Crystal & Space group & System & Method & Remark & Energy of substitution [eV] \\
\hline
Y$_{2}$IrIn & P4/mmm, #123 & Cd$_{\mathrm{In}}$, on 1 of 8 sublattice sites & PBEsol & - & 0.31 \\
Ni5InSe & P4/mmm & I substituting for Se, 1 in 4 & PET-OMAD-S (machine-learned potential) & - & 2.02 \\
hexagonal YInO$_{3}$ & P6$_{3}$cm, #185 & Ni$_{\mathrm{In}}$, on 1 of 6 sublattice sites & r²SCAN & doubtful & 2.87 \\
CoSi & P2$_{1}$/c, #14 & Ir$_{\mathrm{Co}}$, on 1 of 16 sublattice sites & r²SCAN & - & -0.06 \\
AuSn$_{3}$Sb$_{2}$ & I4/mmm, #139 & In$_{\mathrm{Sn}}$ (next to 4 Au and 2 Sb), on 1 of 15 sublattice sites & HSE06 & - & -0.16 \\
WAs$_{2}$ & C2/m, #12 & N$_{\mathrm{As}}$ (6-fold site), on 1 of 24 sublattice sites & r²SCAN & - & 1.34 \\
In$_{2}$Ga$_{2}$Al$_{3}$Sb$_{7}$ & P1, #1 & As$_{\mathrm{Sb}}$ (site 3 of 7), on 1 of 14 sublattice sites & r²SCAN & - & -0.28 \\
BaHf4S8 & R-3m & N substituting for S (site 2 of 2), 1 in 16 & SevenNet-0 (machine-learned potential) & - & -0.04 \\
Ca$_{2}$Rh$_{3}$Pt & R$\bar{3}$m, #166 & Mg$_{\mathrm{Ca}}$, on 1 of 8 sublattice sites & PBEsol & - & 0.72 \\
Sc$_{2}$PbZrO$_{6}$ & Pmn2$_{1}$, #31 & S$_{\mathrm{O}}$ (site 1 of 4), on 1 of 24 sublattice sites & vdW-DF-C09 & doubtful: it includes the strain energy of another functional's geometry & 3.63 \\
GeBrAt & P3m1 & Te substituting for At, 1 in 9 & r²SCAN+rVV10 & - & 1.18 \\
TaCrB4 & P6/mmm & Cu substituting for Cr, 1 in 4 & r²SCAN & doubtful & 2.04 \\
Nb3In & Pm-3n & Hf substituting for Nb, 1 in 24 & BEEF-vdW & doubtful: it includes the strain energy of another functional's geometry & -0.13 \\
CdHg4Zn2Te7 & Imm2 & Sb substituting for Te (site 3 of 7), 1 in 14 & r²SCAN+D3(BJ)-ATM & - & 1.28 \\
rhombohedral MoB$_{2}$ & - & Se$_{\mathrm{B}}$ (site 1 of 2), on 1 of 16 sublattice sites & r²SCAN+SOC & - & 3.44 \\
Li$_{2}$FeBr$_{4}$ & Cmmm, #65 & Ga$_{\mathrm{Fe}}$, on 1 of 4 sublattice sites & r²SCAN & doubtful: the cell isn't fully relaxed & 0.31 \\
SrPt3P & C2/m & La substituting for Sr, 1 in 6 & PBEsol & - & -1.12 \\
BaSr$_{2}$S$_{3}$ & Immm, #71 & Cl$_{\mathrm{S}}$ (site 1 of 2), on 1 of 15 sublattice sites & r²SCAN+rVV10 & - & 0.54 \\
ZrPdNiSn & F-43m & Nb substituting for Zr, 1 in 8 & PET-MAD-S 1.6 (machine-learned potential) & - & 1.46 \\
CaPtSb & Pnma, #62 & Si$_{\mathrm{Sb}}$, on 1 of 8 sublattice sites & PBEsol & - & -0.01 \\
ordered Hf$_{0.25}$Zr$_{0.5}$Ti$_{0.25}$Te$_{2}$ & P2/m, #10 & Br$_{\mathrm{Te}}$ (next to 1 Ti and 2 Zr), on 1 of 16 sublattice sites & rVV10 & - & -1.07 \\
tistarite (Ti$_{2}$O$_{3}$) & - & Mg$_{\mathrm{Ti}}$, on 1 of 16 sublattice sites & r²SCAN & doubtful & -0.14 \\
Heusler ScPd$_{2}$In & Fm$\bar{3}$m, #225 & Ni$_{\mathrm{Pd}}$, on 1 of 16 sublattice sites & r²SCAN & - & 0.98 \\
CaB$_{12}$Sn & Fm$\bar{3}$m, #225 & C$_{\mathrm{B}}$, on 1 of 48 sublattice sites & SevenNet-l3i5 (machine-learned potential) & - & 0.59 \\
ZrIBr$_{2}$ & Ama2, #40 & Te$_{\mathrm{I}}$, on 1 of 8 sublattice sites & TM & doubtful: it includes the strain energy of another functional's geometry & 0.43 \\
V$_{2}$CS & R$\bar{3}$m, #166 & Se$_{\mathrm{S}}$, on 1 of 7 sublattice sites & r²SCAN & - & 0.82 \\
Ti$_{2}$MoSb & P4/mmm, #123 & Ag$_{\mathrm{Ti}}$, on 1 of 16 sublattice sites & r²SCAN+D3(BJ)-ATM+SOC & - & 2.12 \\
SnGe$_{3}$Si$_{10}$ & R3m, #160 & P$_{\mathrm{Si}}$ (site 7 of 10), on 1 of 30 sublattice sites & HSE06 & - & 0.47 \\
Sr2ZnO3 & C2/c & Ga substituting for Zn, 1 in 4 & PBEsol & - & 0.59 \\
ordered Sr$_{0.5}$Ca$_{0.5}$RuO$_{3}$ & Amm2, #38 & H$_{\mathrm{O}}$ (site 2 of 4), on 1 of 18 sublattice sites & SevenNet-l3i5 (machine-learned potential) & - & 3.02 \\
Sc$_{4}$C$_{3}$ & I$\bar{4}$3d, #220 & Bi$_{\mathrm{Sc}}$, on 1 of 16 sublattice sites & r²SCAN & - & 4.36 \\
purple plague (AuAl$_{2}$) & - & Ge$_{\mathrm{Au}}$, on 1 of 8 sublattice sites & SCAN & doubtful: it includes the strain energy of another functional's geometry & 2.19 \\